Computed values

Q: What does LAK on r2SCAN geometries give for an O atom (bonded to 4 In; 2.25 Å from the defect) at interstitial H (charge +1; as a hydroxyl; nearest metals Zn at 2.5 Å, In at 2.6 Å, In at 2.7 Å, In at 2.9 Å and In at 3.1 Å) in amorphous In-Zn-O with In:Zn = 5:1 (remark: such values missed their lab check; a learned potential made the glass)?
A: The NQCC C_Q for ¹⁷O is -2.26 MHz.

Task: estimate the LAK on r2SCAN geometries result for an O atom (bonded to 1 In and 3 Zn; 3.37 Å from the defect) at an O vacancy holding one H (charge +1; as H on metal; the missing O was bonded to 1 In and 3 Zn; nearest metals Zn at 1.9 Å, Zn at 2.0 Å, In at 2.3 Å, Zn at 2.6 Å and Zn at 3.4 Å) in amorphous In-Zn-O with In:Zn = 1:2 (remark: such values missed their lab check; a learned potential made the glass).
Answer: NQCC C_Q for ¹⁷O -1.73 MHz

Q: What does HSE06 on r2SCAN geometries give for an O atom (bonded to 3 Ga; 3.26 Å from the defect) at interstitial H (charge -1; as a hydroxyl; nearest metals Ga at 2.4 Å, Ga at 2.5 Å, Ga at 2.6 Å, Ga at 2.6 Å and Ga at 2.9 Å) in a-Ga2O3 (remark: such values missed their lab check; a learned potential made the glass; metals trap two of the electrons; includes a lasting rearrangement of the glass)?
A: The NQCC C_Q for ¹⁷O is 4.09 MHz.

Task: estimate the DFT (r2SCAN) result for an O atom (bonded to 4 In; 2.46 Å from the defect) at interstitial H (charge -1; as a hydroxyl; nearest metals Ga at 2.4 Å, In at 2.7 Å, In at 2.7 Å, In at 2.9 Å and In at 3.1 Å) in amorphous In-Ga-Zn oxide (In:Ga:Zn = 4:1:1) (remark: such values missed their lab check; a learned potential made the glass; metals trap two of the electrons, and in HSE06 such forms are almost never as stable as charge +1; includes a lasting rearrangement of the glass).
Answer: NQCC C_Q for ¹⁷O 2.76 MHz and asymmetry ηQ of the quadrupole coupling tensor 0.57

Q: What does LAK on r2SCAN geometries give for an O atom (bonded to 1 In, 1 Ga and 2 Zn; 2.95 Å from the defect) at interstitial H (charge +1; as a hydroxyl; nearest metals Ga at 2.5 Å, Zn at 2.6 Å, Zn at 2.8 Å, In at 2.9 Å and In at 2.9 Å) in amorphous In-Ga-Zn oxide (In:Ga:Zn = 2:3:1) (remark: such values missed their lab check; a learned potential made the glass)?
A: The NQCC C_Q for ¹⁷O is -2.11 MHz.

Q: What does LAK on r2SCAN geometries give for an O atom (bonded to 1 In, 1 Ga and 1 Zn; 2.57 Å from the defect) at an O vacancy holding one H (charge -1; as H on metal; the missing O was bonded to 2 In and 2 Zn; nearest metals In at 1.7 Å, Zn at 1.9 Å, In at 2.1 Å, Zn at 2.4 Å and Ga at 3.4 Å) in amorphous InGaZnO4 quenched at 3 K/ps (remark: such values missed their lab check; a learned potential made the glass; it may ionize in a larger cell; metals trap two of the electrons, and in HSE06 such forms are almost never as stable as charge +1)?
A: The NQCC C_Q for ¹⁷O is 4.16 MHz.

Task: estimate the LAK on r2SCAN geometries result for an O atom (bonded to 3 In; 2.59 Å from the defect) at interstitial H (charge +1; as a hydroxyl; nearest metals In at 2.5 Å, Ga at 2.6 Å, In at 2.7 Å, In at 2.7 Å and In at 2.7 Å) in amorphous In-Ga-Zn-O (In:Ga:Zn = 3:1:1) (remark: such values missed their lab check; a learned potential made the glass).
Answer: NQCC C_Q for ¹⁷O 6.09 MHz

Q: What does DFT (r2SCAN) give for an O atom (bonded to 2 In and 1 Ga at 1.88 to 2.11 Å) in amorphous In-Ga-Zn oxide (In:Ga:Zn = 3:2:1) (defect-free, quenched sample 7) (remark: such values missed their lab check; a learned potential made the glass)?
A: The NQCC C_Q for ¹⁷O is 5.01 MHz and the asymmetry ηQ of the quadrupole coupling tensor is 0.58.

Q: What does DFT (r2SCAN) give for an O atom (bonded to 3 Ga; 2.70 Å from the defect) at an O vacancy (charge +2; the missing O was bonded to 3 Ga; nearest metals Ga at 1.6 Å, Ga at 2.3 Å, Ga at 3.0 Å, Ga at 3.2 Å and Ga at 3.3 Å) in amorphous In-Ga-Zn-O (In:Ga:Zn = 1:4:1) (remark: such values missed their lab check; a learned potential made the glass; includes a lasting rearrangement of the glass)?
A: The NQCC C_Q for ¹⁷O is 5.51 MHz and the asymmetry ηQ of the quadrupole coupling tensor is 0.10.

Task: estimate the HSE06 on r2SCAN geometries result for an O atom (bonded to 3 In and 1 Ga; 2.56 Å from the defect) at an O vacancy holding two H (charge +2; as one H on metal and a hydroxyl; the missing O was bonded to 4 In; nearest metals In at 2.1 Å, In at 2.2 Å, In at 2.5 Å, In at 2.6 Å and Ga at 3.6 Å) in amorphous In-Ga-O with In:Ga = 2:1 (remark: such values missed their lab check; a learned potential made the glass; the sign means little, as η is near 1).
Answer: NQCC C_Q for ¹⁷O 2.10 MHz

Task: estimate the HSE06 on r2SCAN geometries result for an O atom (bonded to 2 In and 2 Zn at 1.97 to 2.24 Å) in amorphous In-Zn-O with In:Zn = 1:1 (pristine, quenched model 6) (remark: such values missed their lab check; a learned potential made the glass).
Answer: NQCC C_Q for ¹⁷O 3.41 MHz

Task: estimate the DFT (r2SCAN) result for an O atom (bonded to 4 Ga; 3.04 Å from the defect) at an O vacancy holding one H (charge -1; as H on metal; the missing O was bonded to 2 Ga and 1 Zn; nearest metals Ga at 1.4 Å, Ga at 1.8 Å, Zn at 2.8 Å, Ga at 3.2 Å and Ga at 3.3 Å) in amorphous Ga-Zn-O with Ga:Zn = 5:1 (remark: such values missed their lab check; a learned potential made the glass; metals trap two of the electrons).
Answer: NQCC C_Q for ¹⁷O 2.39 MHz and asymmetry ηQ of the quadrupole coupling tensor 0.49